1. neutral K atom interacting with a neutral Cd atom in vacuum, lowest-energy spin-unrestricted solution found: scalar-relativistic r²SCAN S² expectation value at an internuclear distance of 0.25 Å 0.76, S² expectation value at an internuclear distance of 0.3 Å 0.76, S² expectation value at an internuclear distance of 0.35 Å 0.75, S² expectation value at an internuclear distance of 0.4 Å 0.75, S² expectation value at an internuclear distance of 0.45 Å 0.75, S² expectation value at an internuclear distance of 0.5 Å 3.76
2. neutral He atom interacting with a neutral Rb atom in vacuum, lowest-energy spin-unrestricted solution found: scalar-relativistic r²SCAN S² expectation value at an internuclear distance of 1.3 Å 0.75, S² expectation value at an internuclear distance of 1.4 Å 0.75, S² expectation value at an internuclear distance of 1.5 Å 0.75, S² expectation value at an internuclear distance of 1.6 Å 0.75, S² expectation value at an internuclear distance of 1.8 Å 0.75, S² expectation value at an internuclear distance of 2 Å 0.75
3. an isolated pair of neutral Tc and Te atoms, lowest electronic state found, spin-unrestricted: scalar-relativistic r²SCAN S² expectation value at an internuclear distance of 0.35 Å 0.76, S² expectation value at an internuclear distance of 0.4 Å 3.77, S² expectation value at an internuclear distance of 0.45 Å 3.76, S² expectation value at an internuclear distance of 0.5 Å 8.76, S² expectation value at an internuclear distance of 0.6 Å 3.76, S² expectation value at an internuclear distance of 0.7 Å 0.76
4. single gas-phase pair of neutral Kr atoms, lowest-energy spin-unrestricted solution found: scalar-relativistic r²SCAN S² expectation value at an internuclear distance of 2.2 Å 0.00, S² expectation value at an internuclear distance of 2.4 Å 0.00, S² expectation value at an internuclear distance of 2.6 Å 0.00, S² expectation value at an internuclear distance of 2.8 Å 0.00, S² expectation value at an internuclear distance of 3 Å 0.00, S² expectation value at an internuclear distance of 3.25 Å 0.00
5. an isolated pair of neutral Fe and Sn atoms, lowest electronic state found, spin-unrestricted: scalar-relativistic r²SCAN S² expectation value at an internuclear distance of 0.7 Å 2.02, S² expectation value at an internuclear distance of 0.8 Å 2.03, S² expectation value at an internuclear distance of 0.9 Å 2.03, S² expectation value at an internuclear distance of 1 Å 6.01, S² expectation value at an internuclear distance of 1.1 Å 2.03, S² expectation value at an internuclear distance of 1.2 Å 0.19
6. neutral F atom interacting with a neutral Fe atom in vacuum, lowest-energy spin-unrestricted solution found: scalar-relativistic r²SCAN S² expectation value at an internuclear distance of 1.5 Å 4.06
7. neutral N atom interacting with a neutral S atom in vacuum, lowest-energy spin-unrestricted solution found: scalar-relativistic r²SCAN S² expectation value at an internuclear distance of 0.1 Å 3.75, S² expectation value at an internuclear distance of 0.125 Å 3.75, S² expectation value at an internuclear distance of 0.15 Å 3.75, S² expectation value at an internuclear distance of 0.2 Å 0.76, S² expectation value at an internuclear distance of 0.25 Å 0.76, S² expectation value at an internuclear distance of 0.3 Å 0.76
8. neutral P atom interacting with a neutral Bi atom in vacuum, lowest-energy spin-unrestricted solution found: scalar-relativistic r²SCAN S² expectation value at an internuclear distance of 0.7 Å 0.00, S² expectation value at an internuclear distance of 0.8 Å 0.00, S² expectation value at an internuclear distance of 0.9 Å 0.00, S² expectation value at an internuclear distance of 1 Å 0.00, S² expectation value at an internuclear distance of 1.1 Å 0.00, S² expectation value at an internuclear distance of 1.2 Å 0.00